According to r2SCAN+rVV10, a free-standing HfO2 slab (parent phase: monoclinic P21/c, orientation: (011), cation layers: 4) (clean surface) (remark: not checked against measurements) has a mean bond length of O bound to 2 cations (at the surface) of 1.96 Å, a mean Bader charge of O bound to 2 cations (at the surface) of -1.21 e, a mean bond length of O bound to 3 cations (at the surface) of 2.11 Å and a mean Bader charge of O bound to 3 cations (at the surface) of -1.32 e. At the r2SCAN+rVV10 level, a free-standing (001) film of 12 cation layers cut from polar orthorhombic (Pca21) ZrO2 (polar axis c, with 2 H2O taken up on each face and 1 × (H⁺ taken off on the positive face and H⁺ added on the negative face) per 27 Å² cell) (remark: not checked against measurements) shows a mean bond length of O bound to 2 cations (at the polarization's positive face) of 2.03 Å, a mean Bader charge of O bound to 2 cations (at the polarization's positive face) of -1.30 e, a mean bond length of OH bound to 2 cations (at the polarization's positive face) of 2.18 Å and a mean Bader charge of OH bound to 2 cations (at the polarization's positive face) of -0.69 e. At the r2SCAN+rVV10 level, a free-standing Hf0.5Zr0.5O2 slab (parent phase: monoclinic P21/c, orientation: (010), cation layers: 5) (plane-by-plane Hf/Zr ordering, uncovered surfaces) (remark: not checked against measurements; it may have no barrier to the lower form; only metastable) shows a mean bond length of O bound to 2 cations (at the face with the lower vacuum level) of 1.97 Å, a mean Bader charge of O bound to 2 cations (at the face with the lower vacuum level) of -1.22 e, a mean bond length of O bound to 3 cations (at the face with the lower vacuum level) of 2.18 Å and a mean Bader charge of O bound to 3 cations (at the face with the lower vacuum level) of -1.37 e.